When a shorted FeCAP made of (111)-oriented Pca21 ZrO₂ and Ru(0001) electrodes (6 cation planes thick, hcp Ru strained to fit the film, abrupt single-domain model, polarization counted from cubic fluorite, with 1/2 O added and 1/2 H added for each outermost cation at its top interface, polarized away from the top interface) is calculated with r2SCAN+rVV10 (remark: not checked against measurements), the out-of-plane electric field E_film (negative if opposed to the polarization P) is -0.5 MV/cm.
When a shorted FeCAP made of (001)-oriented Pca21 Hf₀.₅Zr₀.₅O₂ and Mo(110) electrodes (N = 8 cation planes, ordered solid solution, bcc Mo coherently strained to the film, abrupt single-domain slab, P measured from cubic Fm-3m fluorite, one monolayer of Ta in place of the top electrode's first plane, polarized toward the top interface) is calculated with r2SCAN+rVV10 (remark: not checked against measurements), the out-of-plane electric field E_film (negative if opposed to the polarization P) is -2.0 MV/cm.